Calculated properties

r2SCAN run on AlAs [F-43m], Frank partial of interstitial type, Burgers vector 1/3⟨111⟩, line along ⟨110⟩, fault plane (111), lowest core structure found, dipole array with cores 19 Å apart (remark: not checked against measurements; the cell has little or no gap, so it may not be converged) finished: d_min(Al-As) at the As core = 2.36 Å, maximum Al–As bond length at the As core = 2.66 Å, shortest As-As bond length at the As core = 2.45 Å, maximum As–As bond length at the As core = 2.52 Å